compound  space group  method  mean density of states in a window of roughly ±0.2 eV centred on EF [states/eV per atom]  shear modulus (VRH average) [GPa]  VRH-averaged elastic modulus E [GPa]  C11 [GPa]  C12 [GPa]  C13 [GPa]
Ta3MoC4  #139  r2SCAN meta-GGA  0.393  215.5  533.7  734.4  147.4  141.0